DFT results

compound; system; theory; remark; result
substrate-free ZrO2 film 6 cation layers thick, cut parallel to the (001) plane of the tetragonal P42/nmc crystal; indexed on a 3.6 × 3.6 × 5.2 Å cell, at +1.5% biaxial strain, bare; r2SCAN+rVV10; "not checked against measurements; it may have no barrier to the lower form; only metastable"; "average bond length of 2-fold coordinated surface O 2.03 angstrom; Bader partial charge averaged over surface oxygen atoms bridging 2 cations -1.27 e; average bond length of 3-fold coordinated surface O 2.11 angstrom; Bader partial charge averaged over surface oxygen atoms bridging 3 cations -1.33 e"
a free-standing (101) film of 5 cation layers cut from tetragonal (P42/nmc) Hf0.5Zr0.5O2; indexed on a 3.6 × 3.6 × 5.2 Å cell, Hf and Zr in alternate planes, at +1.5% biaxial strain, bare; r2SCAN+rVV10; "not checked against measurements; it may have no barrier to the lower form; only metastable"; "mean cation–O bond length for 2-coordinate O on the positively polarized surface 2.04 angstrom; average q_Bader of O bound to 2 cations (P+ face) -1.29 e; mean cation–O bond length for 3-coordinate O on the positively polarized surface 2.16 angstrom; average q_Bader of O bound to 3 cations (P+ face) -1.34 e; mean cation–O bond length for 4-coordinate O on the positively polarized surface 2.22 angstrom; average q_Bader of O bound to 4 cations (P+ face) -1.34 e"